VTaNbC3 (P3m1), Hf substituting for Nb, 1 in 4
functional: rVV10
remark: doubtful: the cells may differ in a second way, such as a distortion that only some of them made, so their differences needn't come from the stated change
near-Fermi-level density of states (DOS, window half-width ≈ 0.4 eV): 0.376 states/eV per atom

delta-GaSe (P63mc), sheet, 4 layers
functional: PBE+D3(BJ)
E_vac − E_CBM: 4.11 eV
expt.: GaSe (phase not stated): electron affinity 3.35 eV

intermetallic WMo₂ (P-3m1), zirconium dopant on a tungsten site (Zr_W), x_Zr = 16.7%
functional: r²SCAN
lattice parameter a: 4.489 angstrom
c-axis lattice parameter: 2.756 angstrom
average distance from the impurity site to the 8 nearest atoms: 2.790 angstrom
relative change in volume per atom: 1.540 %

SnSi₄C₅ (P3m1), neutral carbon on the silicon site (C_Si) (site 2 of 4), 40-atom host supercell, chemical potentials taken from the elemental phases
functional: PBEsol
E_f: 4.47 eV

tellurium (Te), (10-11)-oriented slab, slab thickness of about 10 Å
functional: LDA
theoretical bandgap: 0.00 eV

lonsdaleite germanium, (11-20) surface plane, slab thickness 6.1 Å, H-passivated
functional: r²SCAN
E_vac − E_CBM: 2.84 eV

Sb₄SeTe₅ (Cm), 2D form, 2-layer slab
functional: PBE+D3(BJ)
remark: doubtful
E_vac − E_CBM: 4.62 eV

ZrO2 (Pca21), (100) surface, 7.9 Å film
functional: PBEsol
remark: doubtful: the cells may differ in a second way, such as a distortion that only some of them made, so their differences needn't come from the stated change
surface energy γ: 1.36 J m⁻²
expt.: ZrO2 (amorphous): mean surface energy 0.7 J/m² (surface enthalpy, derived from calorimetric data)

SiGeC₂ (P-4m2)
functional: GFN1-xTB (tight binding)
bulk modulus K: 184 GPa

In8PAs7 (R3), neutral As-on-In antisite (site 1 of 4), 32-atom cell, from the pure elements
functional: vdW-DF-cx
remark: doubtful: it includes the strain energy of another functional's geometry
E_f: 0.99 eV

WGe2 (I4/mmm)
functional: optB86b-vdW
near-Fermi-level density of states (DOS, window half-width ≈ 0.4 eV): 0.265 states/eV per atom

AlGaNP (R3m), (11-20) surface plane, 7.1 Å slab
functional: PBE
ionisation energy: 5.40 eV

niobium molybdenum rhenium sulfide NbMoReS₆, neutral sulfur-site vacancy (V_S) (next to 1 Mo and 2 Re) in a sheet, 27-atom host supercell, chemical potentials taken from the elemental phases
functional: r²SCAN
E_f: 2.89 eV

intermetallic TiNiCuZn (P4mm)
functional: PET-OMat-S (machine-learned potential)
volume: 13.3 Å3/atom

β-PbLi (Pm-3m), (110) surface plane, 22.7 Å slab
functional: PBE
electron work function: 3.60 eV

lithium tantalum niobium oxide Li₄TaNb₃O₁₂ (R3)
functional: HSE06
remark: doubtful: it includes the strain energy of another functional's geometry
E_mix (ref. LiNbO₃ and LiTaO₃, both R3c): 1.773 meV atom⁻¹

L10 MnNi, (110) surface plane, 10.2 Å slab
functional: MACE-MPA-0 (machine-learned potential)
surface energy γ: 1.71 J m⁻²

Li2NbBiO6 (R-3)
functional: r²SCAN
hole effective mass mh* harmonically averaged over directions: 2.005 m_0
shear modulus (VRH average): 84.52 GPa
E_VRH: 210.0 GPa
single-crystal elastic constant C11: 243.4 GPa
single-crystal elastic constant C12: 57.52 GPa

titanium gallium antimonide TiGaSb (Fdd2), (100) surface plane, 5.3 Å slab
functional: PET-OMat-S (machine-learned potential)
surface energy γ: 0.61 J m⁻²

tungsten molybdenum telluride WMoTe₄ (Pmma), 2D form, 1-layer-thick film
functional: rev-vdW-DF2
average distance from each atom to its closest neighbor: 2.730 angstrom
thickness between the outermost atoms: 3.635 angstrom
lattice parameter a: 3.532 angstrom
unit cell dimension b: 6.118 angstrom

GaS, neutral Ga vacancy in a sheet, 36-atom cell, Ga-rich
functional: PBE
E_f: 3.46 eV

lautite (CuAsS) (Pnma)
functional: r2SCAN+SOC
near-Fermi-level density of states (DOS, window half-width ≈ 0.4 eV): 0.071 states/eV per atom

germanium(II) telluride (GeTe), (100)-oriented slab, slab thickness of about 12 Å
functional: PBEsol
E_vac − E_CBM: 3.80 eV

InGaAlP3 (P3m1), neutral In vacancy, 24-atom cell, from the pure elements
functional: rSCAN
remark: doubtful: it includes the strain energy of another functional's geometry
E_f: 4.21 eV